Task: estimate the hybrid DFT (HSE06) result for a sheet of HSi₃ (with Cl for the outermost H).
Answer: computed E_g^dir 2.364 eV

Task: estimate the AM05 result for the (001) surface of diamond cubic Si [Fd-3m] (8.2 Å film, hydrogen-capped).
Answer: computed E_g^dir 1.430 eV
As measured, bulk Si (Fd-3m) has a smallest direct gap of 3.48 eV.